Experiment gives unstrained Nb (Im-3m) a refractive index of 2.82 (at 633 nm). At the rev-vdW-DF2 level, Nb (biaxially strained by +0.8% in the (110) plane) shows a reflectance at 589 nm of 56.26 %, a refractive index at 589 nm of 3.280, an extinction coefficient at 589 nm of 3.417, a refractive index at 193 nm of 0.693 and an extinction coefficient at 193 nm of 2.733.
At the r2SCAN+rVV10 level, V3Ta5 (#123) shows a reflectance at 589 nm of 44.61 %, a refractive index at 589 nm of 2.869, an extinction coefficient at 589 nm of 2.398, a refractive index at 193 nm of 1.401 and an extinction coefficient at 193 nm of 2.833.
At the r2SCAN level, Ru2AgCu5 (#156) (uniaxially strained by -3% along [0001]) shows a reflectance at 589 nm of 66.32 %, a refractive index at 589 nm of 2.454, an extinction coefficient at 589 nm of 4.149, a refractive index at 193 nm of 1.131 and an extinction coefficient at 193 nm of 1.848.
As measured, MgSiO3 (clinoenstatite, P21/c) has a refractive index of 1.654 (at 589 nm). According to HSE06+BSE, high-pressure clinoenstatite (MgSiO3) has a reflectance at 589 nm of 7.571 % and a refractive index at 589 nm of 1.759.
According to r2SCAN, Cd3BeS3Se (P4/mmm) has a reflectance at 589 nm of 27.19 %, a refractive index at 589 nm of 3.179, an extinction coefficient at 589 nm of 0.008, a refractive index at 193 nm of 1.463 and an extinction coefficient at 193 nm of 2.098.
In experiments on unstrained PbO2 (P42/mnm), the refractive index is 2.3 (at 589 nm). At the PBEsol level, rutile PbO2 (biaxially strained by +2% in the (001) plane) shows a reflectance at 589 nm of 22.06 %, a refractive index at 589 nm of 2.542, an extinction coefficient at 589 nm of 0.707, a refractive index at 193 nm of 2.064 and an extinction coefficient at 193 nm of 0.810.
According to PBEsol, Sc4AlInSi4 (#83) (shear strain of +6.75% between the [110] and [001] directions) has a reflectance at 589 nm of 52.96 %, a refractive index at 589 nm of 4.014, an extinction coefficient at 589 nm of 2.999, a refractive index at 193 nm of 1.462 and an extinction coefficient at 193 nm of 2.658.
According to LDA, Sn2STe (#166) has a reflectance at 589 nm of 68.41 %, a refractive index at 589 nm of 4.078, an extinction coefficient at 589 nm of 5.084, a refractive index at 193 nm of 1.259 and an extinction coefficient at 193 nm of 1.696.
At the r2SCAN level, Cu3AgIn5 (#119) shows a reflectance at 589 nm of 72.43 %, a refractive index at 589 nm of 1.926, an extinction coefficient at 589 nm of 4.402, a refractive index at 193 nm of 0.636 and an extinction coefficient at 193 nm of 1.734.
At the PBEsol level, RbKAg2Cl6 (P-1) (at 4 GPa) shows a reflectance at 589 nm of 11.21 %, a refractive index at 589 nm of 1.101, an extinction coefficient at 589 nm of 0.739, a refractive index at 193 nm of 2.146 and an extinction coefficient at 193 nm of 0.607.
According to r2SCAN, Ni5Al6 (Immm) has a reflectance at 589 nm of 40.32 %, a refractive index at 589 nm of 2.174, an extinction coefficient at 589 nm of 2.120, a refractive index at 193 nm of 1.696 and an extinction coefficient at 193 nm of 2.388.
At the PBEsol level, tetragonal InTe (+2.4% uniaxial deformation along [001], cell otherwise fixed) shows a reflectance at 589 nm of 52.41 %, a refractive index at 589 nm of 5.290, an extinction coefficient at 589 nm of 2.212, a refractive index at 193 nm of 0.892 and an extinction coefficient at 193 nm of 2.082.
At the r2SCAN level, SnTiH6 (#225) shows a reflectance at 589 nm of 8.664 %, a refractive index at 589 nm of 1.790, an extinction coefficient at 589 nm of 0.234, a refractive index at 193 nm of 1.931 and an extinction coefficient at 193 nm of 1.778.
At the r2SCAN-L level, YPd2Pb2 (#139) shows a reflectance at 589 nm of 46.46 %, a refractive index at 589 nm of 2.664, an extinction coefficient at 589 nm of 2.545, a refractive index at 193 nm of 0.981 and an extinction coefficient at 193 nm of 1.927.
At the PBEsol level, CoCrH6 (#148) shows a reflectance at 589 nm of 39.29 %, a refractive index at 589 nm of 2.984, an extinction coefficient at 589 nm of 1.946, a refractive index at 193 nm of 1.840 and an extinction coefficient at 193 nm of 1.831.
According to r2SCAN, Ru2BiO6 (#162) (+3% biaxial strain parallel to (0001), zero out-of-plane strain) has a reflectance at 589 nm of 19.77 %, a refractive index at 589 nm of 2.470, an extinction coefficient at 589 nm of 0.522, a refractive index at 193 nm of 1.846 and an extinction coefficient at 193 nm of 1.531.
At the HSE06+BSE level, AgAlO2 (#194) (biaxially strained by +2.4% in the (11-20) plane) shows a reflectance at 589 nm of 18.10 % and a refractive index at 589 nm of 2.481.
According to OFR2, Pb7Si2C3 (P3m1) has a reflectance at 589 nm of 59.10 %, a refractive index at 589 nm of 2.337, an extinction coefficient at 589 nm of 3.424, a refractive index at 193 nm of 1.145 and an extinction coefficient at 193 nm of 1.932.
At the PBEsol level, Hf4AlC2As (P-6m2) shows a reflectance at 589 nm of 45.04 %, a refractive index at 589 nm of 2.949, an extinction coefficient at 589 nm of 2.422, a refractive index at 193 nm of 2.019 and an extinction coefficient at 193 nm of 2.054.
According to r2SCAN+rVV10, CdIn2HfO6 (P-6m2) has a reflectance at 589 nm of 12.12 %, a refractive index at 589 nm of 2.054, an extinction coefficient at 589 nm of 0.147, a refractive index at 193 nm of 2.106 and an extinction coefficient at 193 nm of 0.749.
According to OFR2, TaCu5 (#189) has a reflectance at 589 nm of 53.18 %, a refractive index at 589 nm of 3.463, an extinction coefficient at 589 nm of 3.109, a refractive index at 193 nm of 1.134 and an extinction coefficient at 193 nm of 1.733.
According to mBEEF, LaBiS (P4/nmm) (remark: doubtful) has a reflectance at 589 nm of 44.58 %, a refractive index at 589 nm of 1.573 and an extinction coefficient at 589 nm of 2.175.
At the PBEsol level, W3AgO8 (#12) (cell parameters taken from Cr3AgO8) shows a reflectance at 589 nm of 41.01 %, a refractive index at 589 nm of 0.871, an extinction coefficient at 589 nm of 1.551, a refractive index at 193 nm of 2.012 and an extinction coefficient at 193 nm of 1.060.
According to r2SCAN, LaCuO3 (R-3c) (-3% uniaxial strain along [0001]) has a reflectance at 589 nm of 41.55 %, a refractive index at 589 nm of 1.295, an extinction coefficient at 589 nm of 1.897, a refractive index at 193 nm of 2.122 and an extinction coefficient at 193 nm of 1.001.